Crystal  Symmetry  System  Theory  Remark  Result
surface reaction CH2C_ads → CH2_ads + C_ads at the Co/Si-terminated (100) surface of CoSi  -  -  harmonic transition-state theory on RPBE//rev-vdW-DF2  -  log10 of the forward rate constant in s⁻¹ (200 °C) -6.9; log10 of the forward rate constant in s⁻¹ (300 °C) -3.4; log10 of the forward rate constant in s⁻¹ (400 °C) -1.0
the gas-phase dissociation GeH2(PH3) → GeH2 + PH3  -  -  ωB97M-V//ωB97X-D3(BJ)  not checked against measurements  bond dissociation energy at 0 K 0.75 eV
gas-phase dissociative ionization e⁻ + HfCp(NMe2)2 → Hf(NMe2)2⁺ + Cp + 2 e⁻  -  -  r2SCAN-D4//ωB97X-D3(BJ)  not checked against measurements  thermochemical threshold energy at 0 K 9.83 eV
C2H4 adsorbed on amorphous Al2O3 (F: 7.2 nm⁻²)  -  molecular adsorbate, areal density 0.90 nm⁻²  ωB97M-V//r2SCAN+rVV10  not checked against measurements; one small patch, and a learned potential made the glass; the surface is metastable, as it has a lower form  adsorption energy (negative if bound) -0.77 eV
amorphous SiO2 with 4.1 OH per nm², carrying the product of Ru(chd)(CO)3 → Ru(chd)(CO)2* + CO  -  H2 adsorbed, A = 1.45 nm² per cell  transition-state theory on optB88-vdW//r2SCAN+rVV10  not checked against measurements; one patch of a glass that a learned potential made; the precursor's own reaction is doubtful; the slab has a lower form  log10 of the rate constant of molecular desorption in s⁻¹ (150 °C) 12.6; log10 of the rate constant of molecular desorption in s⁻¹ (250 °C) 12.5; log10 of the rate constant of molecular desorption in s⁻¹ (350 °C) 12.4; log10 of the rate constant of molecular desorption in s⁻¹ (450 °C) 12.3
InGaZnO4  P2/m  interstitial N, Ga and Zn ordered in rows, charge +2, spin 1/2, about Cs symmetry, nucleus: N with 2 O at 1.33 to 1.36 Å and 1 In at 2.20 Å, part of the defect and with the most spin  HSE  -  isotropic ¹⁴N hyperfine coupling a 46.0 MHz; axial ¹⁴N hyperfine coupling b (A∥ = a + 2b) 42.2 MHz; quadrupole coupling eQVzz/h of ¹⁴N 5.19 MHz; field-gradient asymmetry η 0.40; net spin on the atom (in its Voronoi cell) 0.675 electrons; net s spin on the atom (in its PAW sphere) 0.024 electrons
reaction RuO2(OH)2(g) + e⁻ → RuO(OH)2⁻(g) + O(g)  -  -  r2SCAN-D4//ωB97X-D3(BJ)  not checked against measurements  thermochemical threshold energy at 0 K 2.71 eV
isolated slab with 5 metal-atom layers built from bulk non-polar Pbcn HfO2 in the (111) orientation  -  H2O adsorbed on both surfaces at 4 per 48 Å² each, indexed to lattice parameters 4.9, 5.7 and 5.2 Å  r2SCAN+rVV10  not checked against measurements; some molecules are loosely bound and turn easily; sensitive to the arrangement of H  mean bond length of OH bound to 2 cations (at the face with the higher vacuum level) 2.14 Å; mean Bader charge of OH bound to 2 cations (at the face with the higher vacuum level) -0.69 e; mean Bader charge of H2O bound to no cations (at the face with the higher vacuum level) -0.01 e; mean bond length of H2O bound to 1 cation (at the face with the higher vacuum level) 2.27 Å; mean Bader charge of H2O bound to 1 cation (at the face with the higher vacuum level) 0.02 e
Si_Mo antisite 4.1 Å below the Si-terminated Mo3Si(110) surface  -  -  rev-vdW-DF2  this method missed its lab check on pure metals  substitution energy (Si taken from solid Si, Mo returned to solid Mo) 1.06 eV
MoO2Cl on Mo(321)  -  -  r2SCAN+rVV10//rev-vdW-DF2  the same calculation in rev-vdW-DF2 missed its lab check  adsorption energy (negative if bound) -7.12 eV; formation energy (against Mo(s), HCl(g), H2O(g) and H2(g)) -5.17 eV
a Si vacancy near the interface of pseudomorphic Si0.75Ge0.25 on Si(001)  -  3.4 Å into the Si0.75Ge0.25 from interface 1, at a site bonded to 4 Si  r²SCAN  one site in one model; a nearby site is lower; a lower state of another sort isn't counted; the same calculation in HSE06 missed its lab check  effective correlation energy U (charge +1) 0.03 eV; effective correlation energy U (charge 0) 0.65 eV; effective correlation energy U (charge -1) -0.49 eV
4H-silicon carbide  -  substitutional Zn impurity at the C site (Zn_C), 4H polytype, neutral defect on the hexagonal C site with 2 unpaired electrons, orientational average  r2SCAN + T-matrix and Boltzmann transport  this method missed its lab check; leaves out scattering by the defect's spin or reorientation; may not be converged in the phonon mesh  lattice thermal conductivity at 300 K (1e17 defects/cm³) 423 W/(m K); lattice thermal conductivity at 300 K (1e18 defects/cm³) 385 W/(m K); lattice thermal conductivity at 300 K (1e19 defects/cm³) 272 W/(m K); lattice thermal conductivity at 300 K (1e20 defects/cm³) 128 W/(m K)
amorphous SiOCN with 11% H (modelled as Si40O40N18C10H14)  -  reaction Si-O + H2 → Si-H + H-O of one molecule with one Si-O bond, at one 1.67 Å bond picked for a low transition state, with the attacked Si bonded to 3 O and 1 C, and the leaving O to 2 Si at an angle of 158° to the bond, before the molecule comes  r2SCAN+rVV10  the glass is a bond-switching model  Bader charge of the attacked Si 3.13 e; Bader charge of the leaving O -1.64 e
(100)-oriented TiO2/HfO2 superlattice in the rutile structure  -  alternating slabs of 1 and 3 cation planes, no applied stress, P2, directions indexed on the ideal rutile cell  GGA-PBEsol  not checked against measurements  lattice constant a 4.766 Å; lattice constant b 4.764 Å; lattice constant c 3.179 Å; volume per formula unit 36.09 Å³; largest deviation of a cell angle from 90° 0.9 degrees
CsCl-type PdAl  -  -  r2SCAN + SOC  not checked against measurements  electron-phonon coupling constant λ 0.434; transport electron-phonon coupling constant λ_tr 0.523; logarithmic average phonon energy ω_log 14.0 meV
rutile-type TiO2 with 2 substitutional Sc on the Ti sublattice and 1 vacancy on the O sublattice per 8-formula-unit cell  -  most stable candidate in the search, (101) layer of P1 symmetry locked in plane to the IrO2 lattice, rutile prototype axes  GGA-PBEsol  not checked against measurements  lattice constant a 4.643 Å; lattice constant b 4.476 Å; lattice constant c 3.069 Å; volume per formula unit 31.81 Å³; largest deviation of a cell angle from 90° 3.5 degrees
neutral Ga atom interacting with a neutral Re atom in vacuum  -  lowest state found, referenced to the free atoms  scalar-relativistic r2SCAN  not checked against measurements; lacks spin-orbit coupling, which matters here  interaction energy (1.6 Å apart) 10.24 eV; interaction energy (1.8 Å apart) 2.567 eV; interaction energy (2 Å apart) -0.501 eV; interaction energy (2.2 Å apart) -1.449 eV
clean Si(001)-2×1  -  band of the bend of GeH bonded to three Si (2 modes per cell) at the reacting site after the step AsH3(g) → AsH2* + H* (at neighbouring atoms of two dimers in one row (bare Si and bare Ge)), 2.4 nm² cell  GGA-PBEsol  not checked against measurements; the product may have lower forms  infrared intensity (per cell, field normal to the surface) 0.1 km/mol
gaseous BiOF  -  name: fluorooxobismuth  ωB97M-V without VV10//ωB97X-D3(BJ)  -  dipole moment 5.23 D
Zr at the Σ11 (113)[1-10] symmetric tilt grain boundary in fcc Cu  -  substituting for Cu 2.2 Å from the boundary plane, one solute atom per 0.85 nm²  r²SCAN  this method missed its lab check  segregation energy from a substitutional site in bulk Cu (negative if bound) -0.13 eV
Rh  Fm-3m  interstitial Ar, under 1 bar of Ar, if no compound forms  PBEsol on rescaled r2SCAN geometries  not checked against measurements; the small cell strains the interstitial, raising its energy  log10 of the solubility in Ar atoms per host atom (100 °C) -176.1; log10 of the solubility in Ar atoms per host atom (400 °C) -100.8; log10 of the solubility in Ar atoms per host atom (800 °C) -65.8
bare TiN(100) slab  -  reaction Hf(NMe2)4 → C8H23HfN4* + H* (by C-H scission, on the surface's metal atoms; Hf(NMe2)4 = tetrakis(dimethylamido)hafnium) at a full inhibitor layer of butanethiol (bound by BuSH → C4H9S* + ½ H2; 5.6 per nm²), A = 1.78 nm² per cell  r2SCAN+rVV10  not checked against measurements; from a constrained structure, not a true saddle; the inhibitors move aside, over an unknown barrier; the reference layer relaxed to a lower form  transition-state energy (relative to the separated reactants) 4.96 eV; shift of the transition-state energy by the inhibitor (inhibited less uninhibited surface, each at its best site) 7.03 eV
NiSi  Pnma  (111) surface, outer planes as cut: Ni/Si/Si/Ni at depths of 0.0/0.1/0.2/0.3 Å, axes: 5.2 × 3.4 × 5.6 Å  optB88-vdW//rev-vdW-DF2  not checked against measurements  surface energy 1.9 J/m²
gaseous LaCl  -  name: lanthanum monochloride  ωB97X-D3(BJ)  a ground state's spin is unsure  Hirshfeld charge on the La atom 0.31 e; Hirshfeld charge on the Cl atom -0.31 e